Simulation summary

Compound  Symmetry  System  Method  Remark  Surface energy [J m-2]
Rb2TeO2F4  C2/m  (110) surface, 10.4 Å film  r2SCAN+D4  -  0.3
cubic ZnCuNiRh  F-43m  (110) facet, 4.1 Å thick film  r2SCAN+rVV10  -  2.0
tetragonal AgNa2Cl3  I4/mmm  (001) facet, 8.3 Å thick film  HSE06  -  0.1
tetragonal ScTe  P4/nmm  (110) facet, 14.1 Å thick film  PBEsol  -  0.5
RuIr5  Cmmm  (100) surface, 5.7 Å film  r2SCAN+SOC  doubtful: it includes the strain energy of another functional's geometry  3.2
monoclinic Zn4Rh2Mg3  C2/m  (100) facet, 16.6 Å thick film  r2SCAN+SOC  doubtful: it includes the strain energy of another functional's geometry  1.5
CaScSe2  R-3m  (10-10) surface, 5.7 Å film  LDA  doubtful: it includes the strain energy of another functional's geometry  1.2
tetragonal SnPb3Se4  P4/mmm  (110) facet, 15.1 Å thick film  PBEsol  doubtful  0.2